Sr3Bi2O (Cmcm) was studied in r2SCAN+rVV10, where its total magnetic moment per atom equals 0.0 μB/atom. Within r2SCAN+rVV10, Cs2SrCdBiAs (Pmc21) is found to have a total magnetic moment per atom of 0.0 μB/atom. Within r²SCAN, Zr₃GeN₂ (P6₃/mmc, No. 194) is found to have a total magnetic moment per atom of 0.0 μB/atom. Sn₃TiO₆ (R3, No. 146) was studied in r²SCAN, where its total magnetic moment per atom equals 0.0 μB/atom. Within r²SCAN, BiCu₃La₃Sb₃ (R3c, No. 161) is found to have a total magnetic moment per atom of 0.0 μB/atom. Within r²SCAN, Ga₁₂ZnAs₂Se₁₃ (Cm, No. 8) is found to have a total magnetic moment per atom of 0.0 μB/atom. Within PBEsol, Nb₃CuO₈ (P1, No. 1) is found to have a total magnetic moment per atom of 0.0 μB/atom. Within r²SCAN, Hf3B2C2 (R-3m) is found to have a total magnetic moment per atom of 0.0 μB/atom. Within HSE06+D3, wurtz-stannite GaCd₂AgS₄ is found to have a total magnetic moment per atom of 0.0 μB/atom. TaBa₂O₄ (I4/mmm, No. 139) was studied in r²SCAN, where its total magnetic moment per atom equals 0.0 μB/atom. Sc₄Ca₃O₈ (C2/m, No. 12) was studied in r²SCAN, where its total magnetic moment per atom equals 0.0 μB/atom. SrCN2 (Pnnm) was studied in r2SCAN+rVV10, where its total magnetic moment per atom equals 0.0 μB/atom. AlZnY₂SiAsO₂ (R3m, No. 160) was studied in r2SCAN+rVV10, where its total magnetic moment per atom equals 0.0 μB/atom. B₂AsP (Pna2₁, No. 33) was studied in r²SCAN, where its total magnetic moment per atom equals 0.0 μB/atom. Within r2SCAN+rVV10, Na2SbAsSe4 (C2) is found to have a total magnetic moment per atom of 0.0 μB/atom. dinickel trioxide (R3̄, No. 148) was studied in r2SCAN+U, where its total magnetic moment per atom equals 0.4 μB/atom.